Computed values

[DFT-PBEsol] lattice diffusion of Ru in Ru (remark: the same calculation in r2SCAN missed its lab check): migration barrier of the Ru vacancy = 2.45 eV, migration barrier of the Ru self-interstitial = 0.00 eV
[DFT-r2SCAN] Ru self-diffusion along the coincidence interface of Ru(0001) with Ta-terminated WC-type TaN(0001), matched at 16:13 surface cells, rotated by 13.9°, TaN strained by 2.2% and 2.2% (remark: this method missed its lab check; an idealized interface): Ru vacancy migration energy along [2-1-10] = 2.33 eV, Ru vacancy migration energy along [01-10] = 2.33 eV, ruthenium self-interstitial migration barrier, [2-1-10] direction = 1.38 eV, ruthenium self-interstitial migration barrier, [01-10] direction = 1.38 eV